Calculations on SrMg2TeO6 (R-3) with PET-OMat-S+D3(BJ) (machine-learned potential) yield a V/N of 13 A^3/atom.
With r2SCAN, we obtain for RhNiCu2 (Pmm2) a V/N of 12 A^3/atom.
Calculations on Sc5Ga3N8 (Immm) (on the lattice of Sc5Al3N8) with HSE06 yield a mean nearest-neighbor separation of 2.119 Å and a mean distance between the gallium site and the 6 closest atoms of 2.161 Å.
With PBEsol, we obtain for VTaGe4 (C2/m) (at 20 gigapascals) a density of states N(E) averaged over approximately EF ± 0.2 eV of 0.306 states/eV per atom.
Calculations on In3TeS2 (C2/m) with HSE06+D3(BJ) yield a calculated band gap of 1.4 eV.
With BEEF-vdW, we obtain for InAl3As3Bi (P3m1) (remark: without LO-TO splitting) a highest phonon wavenumber at q = 0 (without LO–TO splitting) of 342 1/cm.
Calculations on SrCu4Sb2 (R-3m) (lattice parameters set to SrCu4As2 values) with HSE06 yield a calculated band gap of 0.0 eV.
With r2SCAN, we obtain for TaCr2 (Fd-3m) (+2.25% (111) biaxial strain, out-of-plane dimension fixed) (remark: without LO-TO splitting) a highest phonon wavenumber at q = 0 (without LO–TO splitting) of 382 1/cm.